DFT results

We ran PET-OMat-S (machine-learned potential) on trigonal MgPb2S2Se [P3m1] and found that its elastic constant C44 is 37.20 GPa, its Poisson's ratio (Hill average) is 0.271, its longitudinal speed of sound in a polycrystal is 3.750 km/s, its transverse speed of sound in a polycrystal is 2.101 km/s and its elastic Debye temperature is 238.4 K. When a neutral vacant Tl site (10-fold site) in tetragonal Tl3CoCl5 [I4/mcm] (36-atom simulation cell) is calculated with DFT-r2SCAN, the mean outward shift of the defect site's first shell of neighbours is 0.119 Å and the largest shift of a host atom is 0.313 Å. When TaMoSSe3 [P3m1] is calculated with HSE06+D3(BJ), the density of states within about 0.4 eV of the Fermi level is 0.282 states/eV per atom. We ran HISS on the (11-20) face of rhombohedral PbSnO3 [R-3c] (8.7 Å slab) and found that its ionization potential is 6.68 eV. When a neutral vacant Al site (next to 12 Ti) in monoclinic Ti8Al3 [C2/m] (33-atom simulation cell) is calculated with DFT-r2SCAN, the mean outward shift of the defect site's first shell of neighbours is 0.037 Å and the largest shift of a host atom is 0.053 Å. When trigonal Hf3Ir2CuAl3 [P31m] is calculated with DFT-r2SCAN, the density of states within about 0.4 eV of the Fermi level is 0.316 states/eV per atom. When I replacing Te (site 1 of 2) in triclinic Pt3SSe3Te2 [P1] (substituted fraction x = 1/8) is calculated with DFT-HSE06, the density of states within about 0.4 eV of the Fermi level is 0.247 states/eV per atom. When the (11-20) face of hexagonal FrZnBi [P-6m2] (11.7 Å slab) is calculated with r²SCAN+SOC (remark: doubtful: it includes the strain energy of another functional's geometry), the surface energy is 0.27 J/m². When tetragonal Zr4Sn4Fe2CoNi [P4] is calculated with mBEEF, the density of states within about 0.4 eV of the Fermi level is 0.659 states/eV per atom, the spin polarisation near the Fermi level is -16.68 % and the largest spin moment on one atom is 2.032 μB. When orthorhombic CoTeI [Pmmn] is calculated with DFT-HSE06, the calculated band gap is 0.00 eV. We ran DFT-HSE06 on hexagonal Ni3InSn5 [P6/mmm] and found that its density of states within about 0.4 eV of the Fermi level is 0.443 states/eV per atom. We ran r²SCAN+D3(BJ)-ATM on the (100) surface of Ti8In [I4/mmm] (8.9 Å film) (remark: doubtful: it includes the strain energy of another functional's geometry) and found that its surface energy is 2.48 J/m². When a neutral Pb vacancy (next to 2 S and 2 Se) in PbCd3S3Se [Cm] (32-atom cell) is calculated with DFT-HSE06 (remark: doubtful), the calculated widest gap near the Fermi level is 0.777 eV and the net spin moment of the cell is 0.000 μB. When HgZnS2 [R3m] is calculated with DFT-HSE06, the volume is 22.8 Å³ per atom. We ran DFT-HSE06 on the (001) face of monoclinic MnFe2Pt8 [C2/m] (11.8 Å slab) and found that its density of states within about 0.2 eV of the Fermi level is 0.459 states/eV per atom, its spin polarisation near the Fermi level is -36.88 % and its largest spin moment on one atom is 4.316 μB. When a neutral As-on-S antisite (6-fold site) in Bi4As2S3 [P-3m1] (36-atom cell, from the pure elements) is calculated with DFT (LDA) (remark: doubtful: it includes the strain energy of another functional's geometry), the formation energy is 1.52 eV.